Computed values

Compound & Symmetry & Functional & Result \\
\hline
orthorhombic zinc germanium dinitride & - & G0W0 from r²SCAN & calculated smallest vertical QP gap minus fundamental QP gap (G₀W₀ without e–h interaction) 0.00 eV \\
SnTi₂O₆ & P4₂/mnm & DD-r²SCANH with spin-orbit coupling & calculated bandgap 3.63 eV \\